Calculated properties

Task: estimate the r²SCAN+rVV10 result for diamond(111), with one H on each top C atom, after replacing 4.6 H per nm² by Cl (0.88 nm² cell).
Answer: N<sub>broken</sub> (back bonds, per cell) 0

Task: estimate the r²SCAN+rVV10 result for fluorinated monoclinic-phase HfO<sub>2</sub>(-111) in a rearranged configuration with surface fluorine, at an adsorbed HF loading of 0.8/nm² (1.31 nm² cell) (remark: a rebuilt layer, which a real surface needn't reach).
Answer: N<sub>broken</sub> (back bonds, per cell) 1